Relaxed structures from a DFT study of these cases:
- the reaction Al(OiPr)* + F* + iPrOH(g) → Al(OiPr)2* + HF(g) at a top Al atom (originally bonded to 3 F and 3 O) on fluorinated α-Al2O3(0001), with 10.2 F per nm²
- the reaction Al(OiPr)2* + F* → Al vacancy + AlF(OiPr)2(g) at a top Al atom (originally bonded to 3 F and 3 O) on fluorinated α-Al2O3(0001), with 10.2 F per nm²
- the reaction Al* + 3 F* → Al vacancy + AlF3(g) at a top Al atom (originally bonded to 3 F and 3 O) on fluorinated α-Al2O3(0001), with 10.2 F per nm²
- the reaction Al* + 3 F* + 2 iPrOH(g) → Al vacancy + AlF(OiPr)2(g) + 2 HF(g) at a top Al atom (originally bonded to 3 F and 3 O) on fluorinated α-Al2O3(0001), with 10.2 F per nm²
- a top Al atom (originally bonded to 3 F and 3 O) carrying 1 OiPr (the surface has 1 F fewer) on fluorinated α-Al2O3(0001), with 10.2 F per nm²
- a top Al atom (originally bonded to 3 F and 3 O) carrying 2 OiPr (the surface has 2 F fewer) on fluorinated α-Al2O3(0001), with 10.2 F per nm²

They can include metastable forms and reference structures, such as a clean host or a free molecule. Learned potentials proposed many of the starting structures, and made any amorphous part.

A slab (Al56C6F26H14O72), relaxed in r2SCAN+rVV10 with the first 42 atoms held:
174
Lattice="12.5758 0 0 -6.2879 10.891 0 0 0 30" pbc="T T F"
F 8.126 1.446 6.001
F 3.639 3.002 6.001
F -0.848 4.56 6
F 7.23 6.113 6.001
F 2.74 7.672 6
F -1.755 9.225 6
F 6.331 10.783 6
Al 0.031 0.167 7.603
Al 8.114 1.724 7.604
Al 3.624 3.28 7.603
Al -0.867 4.836 7.604
Al 7.217 6.391 7.604
Al 2.726 7.947 7.604
Al -1.766 9.503 7.603
F 8.436 0.029 8.319
F 3.944 1.584 8.319
F -0.547 3.14 8.318
F 7.538 4.697 8.318
F 3.046 6.253 8.318
F -1.445 7.808 8.318
F 6.639 9.364 8.318
O 11.106 0.622 8.385
O 1.325 1.072 8.357
O 6.614 2.178 8.385
O 9.409 2.628 8.357
O 2.123 3.734 8.385
O 4.918 4.184 8.357
O -2.368 5.29 8.385
O 0.427 5.74 8.357
O 5.716 6.846 8.385
O -4.065 7.295 8.357
O 1.225 8.402 8.385
O 4.02 8.852 8.357
O -3.267 9.957 8.384
O -0.472 10.407 8.357
Al 5.508 1.033 9.221
Al 1.017 2.589 9.221
Al 9.102 4.145 9.221
Al 4.61 5.701 9.221
Al 0.118 7.257 9.221
Al -4.372 8.813 9.221
Al 3.712 10.369 9.221
Al 2.663 0.474 9.548
Al 10.749 2.026 9.537
Al 1.771 5.134 9.547
Al -2.725 6.695 9.537
Al 5.357 8.25 9.536
Al 0.864 9.806 9.54
Al 6.245 3.575 9.553
O 4.283 0.117 10.475
O 6.809 0.529 10.489
O 9.608 0.902 10.458
O -0.2 1.669 10.462
O 2.327 2.081 10.513
O 5.109 2.456 10.492
O 7.881 3.223 10.466
O 10.408 3.637 10.484
O 0.637 4.011 10.469
O 3.397 4.768 10.491
O 5.914 5.189 10.491
O 8.714 5.568 10.462
O -1.099 6.331 10.465
O 1.425 6.748 10.483
O 4.222 7.121 10.458
O 6.983 7.89 10.461
O -3.068 8.304 10.481
O -0.274 8.679 10.462
O 2.489 9.446 10.458
O 5.016 9.86 10.479
O -4.767 10.235 10.461
Al 0.009 0.014 11.284
Al 8.099 1.566 11.289
Al -0.877 4.673 11.286
Al 7.201 6.235 11.281
Al 2.714 7.788 11.279
Al -1.786 9.348 11.289
Al 3.603 3.122 11.381
Al 5.373 1.037 11.841
Al 0.904 2.586 11.829
Al 8.971 4.145 11.81
Al 4.482 5.687 11.824
Al -0.016 7.251 11.814
Al -4.512 8.813 11.811
Al 3.57 10.367 11.806
O 8.353 0.146 12.632
O 11.144 0.513 12.603
O 6.655 2.092 12.637
O 9.184 2.489 12.637
O -0.619 3.249 12.642
O 7.468 4.819 12.644
O -2.318 5.181 12.618
O 0.212 5.592 12.643
O 2.968 6.365 12.637
O 5.764 6.744 12.613
O 8.288 7.156 12.638
O -1.53 7.913 12.643
O 1.262 8.299 12.614
O 3.785 8.714 12.625
O 6.549 9.472 12.641
O -3.233 9.845 12.614
O -0.707 10.257 12.641
O 1.095 0.921 12.65
O 3.896 1.702 12.745
O 2.191 3.606 12.671
O 4.715 4.038 12.705
Al 10.8 2.125 13.544
Al 2.709 0.567 13.596
Al 6.343 3.706 13.587
Al 1.856 5.223 13.564
Al -2.66 6.786 13.565
Al 5.405 8.352 13.56
Al 0.923 9.916 13.562
Al 7.95 1.569 13.885
Al -1.003 4.677 13.872
Al 7.08 6.253 13.864
Al 2.558 7.795 13.861
Al -1.934 9.327 13.876
Al 6.15 10.887 13.87
Al 3.538 3.064 14.094
O 6.844 0.43 14.68
O -0.486 1.498 14.736
O 7.684 3.101 14.749
O 10.469 3.532 14.712
O 5.98 5.122 14.725
O -1.324 6.185 14.749
O 1.472 6.643 14.715
F 4.146 7.278 14.733
O 6.75 7.752 14.748
O -3.035 8.18 14.724
O 2.255 9.301 14.747
O 5.038 9.755 14.715
F 9.505 1.015 14.801
O 2.275 1.959 14.768
F 0.538 4.125 14.823
O 3.181 4.677 14.776
F 8.64 5.69 14.795
F -0.365 8.775 14.803
F -4.879 10.335 14.817
O -2.284 10.815 14.75
O 4.898 2.512 15.366
Al 0.764 2.423 15.5
Al 8.984 4.006 15.485
Al 4.481 5.624 15.465
Al -0.028 7.094 15.493
Al -4.531 8.65 15.498
Al 3.541 10.215 15.499
Al 5.351 0.698 15.585
C 4.847 2.831 16.924
H 6.282 4.514 17.028
F 4.51 6.133 17.025
F 0.591 2.629 17.114
H 3.198 4.329 17.137
F 9.019 4.279 17.096
F -0.021 7.241 17.118
F -4.541 8.861 17.118
F 3.543 10.469 17.11
O -0.66 10.88 17.098
H 6.972 2.888 17.187
H 4.912 1.826 17.344
H 2.74 2.623 17.263
C 3.529 3.343 17.442
C 6.105 3.509 17.397
H -1.758 9.188 17.503
H 3.028 0.283 17.745
C -1.399 10.088 18.023
H 3.652 3.393 18.527
H 6.025 3.582 18.484
C -2.608 10.84 18.558
H 0.409 9.16 18.729
H 3.995 0.818 19.143
C -0.464 9.665 19.138
H -3.205 10.195 19.202
H -0.13 10.543 19.697
H -0.968 8.983 19.824

A slab (Al56C6F26H14O72), relaxed in r2SCAN+rVV10 with the first 42 atoms held:
174
Lattice="12.5758 0 0 -6.2879 10.891 0 0 0 30" pbc="T T F"
F 8.126 1.446 6.001
F 3.639 3.002 6.001
F -0.848 4.56 6
F 7.23 6.113 6.001
F 2.74 7.672 6
F -1.755 9.225 6
F 6.331 10.783 6
Al 0.031 0.167 7.603
Al 8.114 1.724 7.604
Al 3.624 3.28 7.603
Al -0.867 4.836 7.604
Al 7.217 6.391 7.604
Al 2.726 7.947 7.604
Al -1.766 9.503 7.603
F 8.436 0.029 8.319
F 3.944 1.584 8.319
F -0.547 3.14 8.318
F 7.538 4.697 8.318
F 3.046 6.253 8.318
F -1.445 7.808 8.318
F 6.639 9.364 8.318
O 11.106 0.622 8.385
O 1.325 1.072 8.357
O 6.614 2.178 8.385
O 9.409 2.628 8.357
O 2.123 3.734 8.385
O 4.918 4.184 8.357
O -2.368 5.29 8.385
O 0.427 5.74 8.357
O 5.716 6.846 8.385
O -4.065 7.295 8.357
O 1.225 8.402 8.385
O 4.02 8.852 8.357
O -3.267 9.957 8.384
O -0.472 10.407 8.357
Al 5.508 1.033 9.221
Al 1.017 2.589 9.221
Al 9.102 4.145 9.221
Al 4.61 5.701 9.221
Al 0.118 7.257 9.221
Al -4.372 8.813 9.221
Al 3.712 10.369 9.221
Al 2.664 0.474 9.548
Al 10.749 2.026 9.536
Al 1.771 5.134 9.548
Al -2.725 6.695 9.537
Al 5.357 8.25 9.536
Al 0.864 9.806 9.54
Al 6.244 3.575 9.553
O 4.282 0.117 10.475
O 6.809 0.528 10.486
O 9.609 0.902 10.455
O -0.2 1.67 10.462
O 2.327 2.081 10.514
O 5.107 2.457 10.492
O 7.881 3.224 10.464
O 10.409 3.638 10.484
O 0.637 4.011 10.471
O 3.396 4.768 10.492
O 5.914 5.189 10.491
O 8.714 5.569 10.462
O -1.099 6.331 10.466
O 1.425 6.747 10.483
O 4.222 7.12 10.459
O 6.983 7.89 10.462
O -3.068 8.305 10.483
O -0.274 8.678 10.462
O 2.49 9.445 10.457
O 5.016 9.86 10.478
O -4.766 10.235 10.462
Al 0.01 0.015 11.283
Al 8.099 1.566 11.283
Al -0.876 4.673 11.287
Al 7.202 6.236 11.281
Al 2.713 7.787 11.279
Al -1.786 9.348 11.292
Al 3.603 3.122 11.383
Al 5.37 1.036 11.841
Al 0.904 2.585 11.831
Al 8.973 4.146 11.808
Al 4.481 5.687 11.824
Al -0.018 7.25 11.815
Al -4.511 8.815 11.813
Al 3.571 10.365 11.803
O 8.354 0.146 12.625
O 11.143 0.513 12.6
O 6.656 2.095 12.627
O 9.183 2.49 12.634
O -0.62 3.25 12.644
O 7.471 4.821 12.641
O -2.318 5.182 12.62
O 0.211 5.592 12.646
O 2.968 6.364 12.64
O 5.764 6.742 12.615
O 8.288 7.157 12.64
O -1.531 7.912 12.645
O 1.263 8.297 12.612
O 3.785 8.713 12.625
O 6.548 9.472 12.639
O -3.233 9.846 12.621
O -0.709 10.255 12.635
O 1.094 0.922 12.651
O 3.895 1.702 12.749
O 2.19 3.606 12.675
O 4.715 4.038 12.707
Al 10.796 2.125 13.542
Al 2.711 0.564 13.606
Al 6.347 3.708 13.574
Al 1.855 5.224 13.569
Al -2.66 6.789 13.569
Al 5.406 8.352 13.56
Al 0.923 9.914 13.553
Al 7.947 1.567 13.875
Al -1.006 4.678 13.875
Al 7.082 6.253 13.866
Al 2.558 7.794 13.863
Al -1.932 9.329 13.883
Al 6.149 10.887 13.867
Al 3.53 3.062 14.098
O 6.838 0.427 14.654
O -0.494 1.496 14.733
O 7.675 3.095 14.744
O 10.463 3.533 14.714
O 5.986 5.115 14.726
O 1.471 6.644 14.719
F 4.146 7.276 14.737
O 6.75 7.752 14.748
O -3.036 8.181 14.729
O 2.256 9.302 14.744
O 5.038 9.755 14.714
F 9.501 1.015 14.796
O 2.265 1.958 14.771
F 0.535 4.126 14.825
O 3.181 4.677 14.783
F 8.64 5.687 14.798
O -1.324 6.187 14.753
F -0.36 8.775 14.794
F -4.876 10.338 14.809
O -2.273 10.817 14.762
O 4.87 2.501 15.379
Al 0.752 2.421 15.498
Al 8.973 3.999 15.485
Al 4.489 5.622 15.462
Al -0.03 7.101 15.496
Al -4.533 8.655 15.5
Al 3.54 10.218 15.494
Al 5.371 0.696 15.597
C 4.782 2.763 16.929
F 4.552 6.122 17.024
F 0.559 2.625 17.111
F 8.98 4.253 17.099
H 6.268 4.371 17.057
F -0.025 7.256 17.122
F -4.578 8.894 17.115
F 3.545 10.482 17.105
O -0.534 10.861 17.063
H 2.653 2.718 17.227
H 6.913 2.727 17.204
H 3.267 4.382 17.209
H 4.756 1.746 17.323
C 6.065 3.372 17.429
C 3.498 3.353 17.455
H -1.742 8.831 18.306
H -2.807 10.245 18.33
H 3.609 3.326 18.542
H 5.992 3.445 18.516
C -0.692 10.698 18.458
H 0.784 9.147 18.614
C -1.893 9.818 18.747
H 1.442 10.781 18.788
H 5.421 0.8 18.914
C 0.596 10.137 19.032
H -2.034 9.695 19.822
H 0.525 10.048 20.117

A slab (Al56C6F26H14O72), relaxed in r2SCAN+rVV10 with the first 42 atoms held:
174
Lattice="12.5758 0 0 -6.2879 10.891 0 0 0 30" pbc="T T F"
F 8.126 1.446 6.001
F 3.639 3.002 6.001
F -0.848 4.56 6
F 7.23 6.113 6.001
F 2.74 7.672 6
F -1.755 9.225 6
F 6.331 10.783 6
Al 0.031 0.167 7.603
Al 8.114 1.724 7.604
Al 3.624 3.28 7.603
Al -0.867 4.836 7.604
Al 7.217 6.391 7.604
Al 2.726 7.947 7.604
Al -1.766 9.503 7.603
F 8.436 0.029 8.319
F 3.944 1.584 8.319
F -0.547 3.14 8.318
F 7.538 4.697 8.318
F 3.046 6.253 8.318
F -1.445 7.808 8.318
F 6.639 9.364 8.318
O 11.106 0.622 8.385
O 1.325 1.072 8.357
O 6.614 2.178 8.385
O 9.409 2.628 8.357
O 2.123 3.734 8.385
O 4.918 4.184 8.357
O -2.368 5.29 8.385
O 0.427 5.74 8.357
O 5.716 6.846 8.385
O -4.065 7.295 8.357
O 1.225 8.402 8.385
O 4.02 8.852 8.357
O -3.267 9.957 8.384
O -0.472 10.407 8.357
Al 5.508 1.033 9.221
Al 1.017 2.589 9.221
Al 9.102 4.145 9.221
Al 4.61 5.701 9.221
Al 0.118 7.257 9.221
Al -4.372 8.813 9.221
Al 3.712 10.369 9.221
Al 2.664 0.473 9.548
Al 10.748 2.026 9.537
Al 1.771 5.134 9.546
Al -2.725 6.695 9.538
Al 5.357 8.25 9.535
Al 0.863 9.806 9.542
Al 6.245 3.575 9.553
O 4.284 0.116 10.477
O 6.809 0.529 10.491
O 9.607 0.902 10.459
O -0.201 1.67 10.461
O 2.328 2.081 10.51
O 5.11 2.456 10.492
O 7.879 3.223 10.468
O 10.407 3.637 10.484
O 0.636 4.011 10.469
O 3.397 4.768 10.488
O 5.915 5.189 10.491
O 8.713 5.568 10.462
O -1.1 6.332 10.465
O 1.425 6.748 10.482
O 4.223 7.121 10.456
O 6.984 7.89 10.461
O -3.068 8.304 10.483
O -0.275 8.679 10.464
O 2.489 9.447 10.458
O 5.016 9.86 10.478
O -4.766 10.235 10.461
Al 0.01 0.014 11.281
Al 8.099 1.567 11.292
Al -0.877 4.674 11.286
Al 7.202 6.236 11.282
Al 2.715 7.787 11.276
Al -1.787 9.348 11.295
Al 3.604 3.121 11.377
Al 5.372 1.035 11.842
Al 0.903 2.587 11.828
Al 8.97 4.146 11.812
Al 4.485 5.686 11.822
Al -0.017 7.252 11.816
Al -4.511 8.814 11.812
Al 3.569 10.367 11.806
O 8.352 0.146 12.636
O 11.143 0.514 12.602
O 1.094 0.923 12.647
O 6.653 2.088 12.645
O 9.181 2.49 12.639
O -0.62 3.25 12.642
O 7.467 4.819 12.646
O -2.319 5.182 12.621
O 0.21 5.591 12.64
O 2.972 6.365 12.631
O 5.765 6.745 12.611
O 8.289 7.157 12.64
O -1.53 7.913 12.649
O 1.263 8.3 12.612
O 3.786 8.715 12.624
O 6.549 9.473 12.638
O -3.231 9.844 12.618
O -0.705 10.256 12.649
O 3.895 1.701 12.742
O 2.191 3.606 12.666
O 4.715 4.037 12.703
Al 10.798 2.126 13.544
Al 2.708 0.566 13.596
Al 6.342 3.706 13.589
Al 1.858 5.223 13.556
Al -2.661 6.788 13.571
Al 5.406 8.354 13.557
Al 0.926 9.913 13.565
Al 12.437 0 13.866
Al 7.947 1.566 13.891
Al -1.003 4.678 13.872
Al 7.08 6.254 13.864
Al 2.562 7.795 13.856
Al -1.932 9.327 13.887
Al 3.536 3.065 14.085
O 6.848 0.419 14.696
O -0.485 1.501 14.734
O 10.467 3.533 14.712
O 5.975 5.126 14.722
O 1.479 6.64 14.697
F 4.148 7.279 14.733
O 6.749 7.754 14.748
O -3.041 8.183 14.733
O 2.259 9.298 14.747
O 5.041 9.757 14.713
F 9.506 1.015 14.802
O 2.275 1.961 14.764
O 7.682 3.1 14.753
F 0.537 4.127 14.82
O 3.179 4.675 14.769
F 8.639 5.69 14.798
O -1.324 6.186 14.753
F -0.364 8.761 14.822
F -4.876 10.344 14.799
O -2.283 10.82 14.753
O 4.903 2.515 15.356
Al 0.765 2.426 15.498
Al 8.985 4.006 15.487
Al 4.472 5.625 15.46
Al -0.013 7.075 15.497
Al -4.54 8.665 15.496
Al 3.544 10.213 15.498
Al 5.354 0.697 15.593
C 4.856 2.842 16.902
H 6.272 4.548 16.974
F 4.476 6.108 17.028
F 0.593 2.635 17.112
H 3.135 4.259 17.108
F 9.021 4.277 17.098
F 0.092 7.1 17.124
F -4.593 8.94 17.106
F 3.548 10.474 17.109
O -0.687 10.858 17.11
H 6.972 2.941 17.215
H 4.963 1.847 17.329
H 2.765 2.535 17.261
C 3.517 3.297 17.429
C 6.093 3.559 17.379
H -2.088 8.656 17.509
H 3.743 0.173 18.021
C -1.553 10.621 18.222
C -1.732 9.132 18.424
H 3.645 3.369 18.512
H 5.984 3.68 18.459
H -0.783 8.674 18.699
H -2.469 8.937 19.204
H 5.431 1.456 19.363
C 5.327 0.374 19.466
H 0.032 10.85 19.649
H 4.698 0.178 20.335

A slab (Al56C6F26H14O72), relaxed in r2SCAN+rVV10 with the first 42 atoms held:
174
Lattice="12.5758 0 0 -6.2879 10.891 0 0 0 30" pbc="T T F"
F 8.126 1.446 6.001
F 3.639 3.002 6.001
F -0.848 4.56 6
F 7.23 6.113 6.001
F 2.74 7.672 6
F -1.755 9.225 6
F 6.331 10.783 6
Al 0.031 0.167 7.603
Al 8.114 1.724 7.604
Al 3.624 3.28 7.603
Al -0.867 4.836 7.604
Al 7.217 6.391 7.604
Al 2.726 7.947 7.604
Al -1.766 9.503 7.603
F 8.436 0.029 8.319
F 3.944 1.584 8.319
F -0.547 3.14 8.318
F 7.538 4.697 8.318
F 3.046 6.253 8.318
F -1.445 7.808 8.318
F 6.639 9.364 8.318
O 11.106 0.622 8.385
O 1.325 1.072 8.357
O 6.614 2.178 8.385
O 9.409 2.628 8.357
O 2.123 3.734 8.385
O 4.918 4.184 8.357
O -2.368 5.29 8.385
O 0.427 5.74 8.357
O 5.716 6.846 8.385
O -4.065 7.295 8.357
O 1.225 8.402 8.385
O 4.02 8.852 8.357
O -3.267 9.957 8.384
O -0.472 10.407 8.357
Al 5.508 1.033 9.221
Al 1.017 2.589 9.221
Al 9.102 4.145 9.221
Al 4.61 5.701 9.221
Al 0.118 7.257 9.221
Al -4.372 8.813 9.221
Al 3.712 10.369 9.221
Al 2.664 0.474 9.548
Al 10.749 2.026 9.537
Al 1.771 5.134 9.547
Al -2.725 6.695 9.537
Al 5.357 8.25 9.536
Al 0.864 9.806 9.54
Al 6.245 3.575 9.553
O 4.283 0.117 10.475
O 6.81 0.529 10.487
O 9.608 0.902 10.457
O -0.201 1.67 10.462
O 2.327 2.081 10.513
O 5.108 2.457 10.492
O 7.881 3.224 10.465
O 10.408 3.638 10.484
O 0.636 4.011 10.47
O 3.397 4.768 10.492
O 5.914 5.19 10.492
O 8.714 5.569 10.462
O -1.099 6.331 10.465
O 1.425 6.747 10.483
O 4.222 7.12 10.459
O 6.983 7.89 10.462
O -3.068 8.304 10.482
O -0.274 8.678 10.461
O 2.49 9.446 10.458
O 5.016 9.86 10.478
O -4.767 10.235 10.461
Al 0.01 0.014 11.282
Al 8.099 1.566 11.286
Al -0.876 4.673 11.287
Al 7.202 6.236 11.282
Al 2.713 7.787 11.28
Al -1.786 9.348 11.29
Al 3.603 3.122 11.382
Al 5.37 1.036 11.841
Al 0.904 2.586 11.83
Al 8.972 4.146 11.809
Al 4.482 5.687 11.825
Al -0.017 7.251 11.814
Al -4.511 8.814 11.812
Al 3.57 10.366 11.805
O 8.353 0.145 12.629
O 11.143 0.513 12.601
O 1.094 0.922 12.65
O 6.655 2.093 12.632
O 9.183 2.49 12.636
O -0.62 3.25 12.644
O 7.47 4.821 12.643
O -2.318 5.182 12.62
O 0.211 5.592 12.645
O 2.969 6.364 12.641
O 5.764 6.743 12.616
O 8.288 7.157 12.64
O -1.53 7.912 12.643
O 1.264 8.297 12.613
O 3.786 8.713 12.626
O 6.548 9.472 12.639
O -3.233 9.845 12.617
O -0.707 10.255 12.635
O 3.894 1.703 12.746
O 2.19 3.606 12.673
O 4.715 4.038 12.707
Al 10.797 2.126 13.543
Al 2.71 0.565 13.601
Al 6.346 3.709 13.577
Al 1.855 5.223 13.567
Al -2.659 6.789 13.568
Al 5.407 8.352 13.561
Al 0.922 9.913 13.556
Al 7.945 1.566 13.879
Al -1.005 4.678 13.874
Al 7.082 6.254 13.867
Al 2.559 7.794 13.863
Al -1.933 9.329 13.879
Al 6.15 10.888 13.867
Al 3.532 3.061 14.096
O 6.838 0.426 14.665
O -0.491 1.497 14.734
O 7.676 3.096 14.746
O 10.464 3.533 14.714
O 5.984 5.118 14.728
O 1.471 6.644 14.718
F 4.147 7.276 14.741
O -3.035 8.182 14.727
O 2.257 9.301 14.746
O 5.039 9.756 14.713
F 9.502 1.016 14.798
O 2.267 1.958 14.769
F 0.536 4.127 14.822
O 3.18 4.675 14.78
F 8.64 5.688 14.799
O -1.323 6.187 14.753
O 6.753 7.754 14.751
F -0.359 8.775 14.792
F -4.876 10.338 14.808
O -2.276 10.818 14.752
O 4.875 2.499 15.379
Al 0.755 2.423 15.498
Al 8.976 4 15.485
Al 4.483 5.62 15.462
Al -0.029 7.101 15.496
Al -4.529 8.657 15.501
Al 3.542 10.217 15.493
Al 5.362 0.691 15.598
C 4.8 2.77 16.928
H 6.257 4.415 17.045
F 4.515 6.098 17.032
F 0.562 2.637 17.11
F 8.987 4.253 17.1
F -0.015 7.258 17.122
F -4.562 8.9 17.115
F 3.553 10.482 17.104
O -0.617 10.826 17.063
H 6.929 2.785 17.202
H 3.193 4.308 17.152
H 4.815 1.755 17.33
H 2.687 2.614 17.27
C 6.069 3.414 17.421
C 3.495 3.312 17.454
H -1.666 8.785 18.416
H 3.621 3.352 18.538
H 5.992 3.492 18.507
H -2.774 10.163 18.49
C -0.672 10.688 18.468
H 0.864 9.191 18.553
H 1.475 10.85 18.66
H 5.435 0.792 18.916
C -1.821 9.774 18.851
C 0.669 10.182 18.966
H -1.881 9.666 19.935
H 0.671 10.11 20.055

A slab (Al56C6F26H14O72), relaxed in r2SCAN+rVV10 with the first 42 atoms held:
174
Lattice="12.5758 0 0 -6.2879 10.891 0 0 0 30" pbc="T T F"
F 8.126 1.446 6.001
F 3.639 3.002 6.001
F -0.848 4.56 6
F 7.23 6.113 6.001
F 2.74 7.672 6
F -1.755 9.225 6
F 6.331 10.783 6
Al 0.031 0.167 7.603
Al 8.114 1.724 7.604
Al 3.624 3.28 7.603
Al -0.867 4.836 7.604
Al 7.217 6.391 7.604
Al 2.726 7.947 7.604
Al -1.766 9.503 7.603
F 8.436 0.029 8.319
F 3.944 1.584 8.319
F -0.547 3.14 8.318
F 7.538 4.697 8.318
F 3.046 6.253 8.318
F -1.445 7.808 8.318
F 6.639 9.364 8.318
O 11.106 0.622 8.385
O 1.325 1.072 8.357
O 6.614 2.178 8.385
O 9.409 2.628 8.357
O 2.123 3.734 8.385
O 4.918 4.184 8.357
O -2.368 5.29 8.385
O 0.427 5.74 8.357
O 5.716 6.846 8.385
O -4.065 7.295 8.357
O 1.225 8.402 8.385
O 4.02 8.852 8.357
O -3.267 9.957 8.384
O -0.472 10.407 8.357
Al 5.508 1.033 9.221
Al 1.017 2.589 9.221
Al 9.102 4.145 9.221
Al 4.61 5.701 9.221
Al 0.118 7.257 9.221
Al -4.372 8.813 9.221
Al 3.712 10.369 9.221
Al 2.67 0.474 9.545
Al 10.746 2.028 9.535
Al 1.767 5.135 9.544
Al -2.729 6.694 9.54
Al 5.363 8.249 9.532
Al 0.865 9.809 9.544
Al 6.25 3.579 9.552
O 4.3 0.113 10.479
O 6.813 0.521 10.495
O 9.608 0.903 10.464
O -0.202 1.675 10.458
O 2.326 2.089 10.49
O 5.12 2.452 10.493
O 7.874 3.224 10.464
O 10.41 3.64 10.483
O 0.624 4.016 10.479
O 3.384 4.777 10.468
O 5.914 5.197 10.478
O 8.714 5.568 10.472
O -1.102 6.334 10.475
O 1.42 6.75 10.495
O 4.224 7.123 10.46
O 6.993 7.889 10.45
O -3.056 8.305 10.48
O -0.267 8.684 10.482
O 2.493 9.439 10.466
O 5.016 9.857 10.469
O -4.749 10.242 10.46
Al 0.021 0.009 11.279
Al 8.084 1.568 11.299
Al 3.605 3.122 11.327
Al -0.895 4.68 11.298
Al 7.194 6.24 11.298
Al 2.721 7.781 11.287
Al -1.785 9.352 11.297
Al 0.893 2.596 11.811
Al 8.935 4.174 11.818
Al 4.491 5.686 11.811
Al -0.009 7.248 11.825
Al -4.474 8.812 11.809
Al 3.593 10.353 11.791
Al 5.364 1.048 11.879
O 8.39 0.143 12.643
O 11.191 0.485 12.574
O 1.086 0.976 12.645
O 9.184 2.529 12.61
O 4.689 4.053 12.634
O 2.98 6.369 12.645
O 5.771 6.737 12.608
O 8.307 7.161 12.627
O 1.284 8.295 12.643
O 3.799 8.702 12.639
O 6.572 9.467 12.573
O -3.169 9.846 12.607
O 3.838 1.666 12.711
O 6.692 2.047 12.682
O -0.64 3.232 12.684
O 2.169 3.614 12.656
O 7.43 4.803 12.652
O -2.315 5.156 12.654
O 0.208 5.583 12.662
O -1.5 7.908 12.674
O -0.665 10.283 12.721
Al 10.748 2.043 13.421
Al 5.47 8.341 13.517
Al 0.977 9.905 13.532
Al 1.858 5.238 13.554
Al -2.677 6.795 13.62
Al 2.634 0.527 13.664
Al 6.291 3.664 13.674
Al 8.061 1.628 13.926
Al 3.544 3.099 13.937
Al -1.028 4.658 13.9
Al 7.102 6.238 13.889
Al 2.611 7.789 13.892
Al -1.885 9.335 13.882
Al 6.281 10.836 13.883
O 5.087 9.724 14.647
F 7.017 0.396 14.719
O 9.644 1.13 14.746
F 8.7 5.697 14.68
O 1.485 6.654 14.726
O 6.786 7.771 14.717
O -4.788 10.434 14.741
F -2.232 10.827 14.744
O -0.477 1.504 14.77
O 2.395 2.021 14.839
F 5.083 2.748 14.754
O 7.699 3.125 14.807
F 0.56 4.116 14.834
O 3.162 4.653 14.762
O 5.985 5.148 14.761
O -1.301 6.176 14.783
F 4.14 7.236 14.828
O -2.987 8.23 14.753
O 2.294 9.314 14.794
O 10.51 3.51 14.906
F -0.327 8.828 14.856
Al 3.618 10.326 15.324
Al -4.537 8.813 15.426
Al 0.862 2.439 15.461
Al 4.468 5.549 15.498
Al -0.016 7.12 15.482
Al 8.901 4.006 15.736
Al 10.789 1.923 16.106
O 10.491 0.227 16.835
O -0.19 2.573 16.92
H 5.275 8.625 16.943
F 9.467 2.695 16.959
H 1.909 4.23 16.974
F 8.635 5.026 17.018
F 4.339 5.756 17.126
F 0.046 7.224 17.123
F -4.634 8.895 17.08
H -0.559 4.575 17.323
H 3.624 8.638 17.646
C -0.047 3.741 17.817
C 4.668 8.945 17.79
C 1.431 4.036 17.943
C 4.757 10.438 18.011
H 5.807 10.739 18.077
H 1.95 3.213 18.439
H 1.587 4.946 18.522
H 5.04 8.407 18.661
H -1.783 3.283 19.009
C -0.714 3.451 19.137
C 10.271 0.002 19.228
H 2.946 10.556 19.163
H 10.273 1.087 19.319
H -0.257 2.584 19.618
H -0.594 4.315 19.792
H 4.428 10.47 20.129
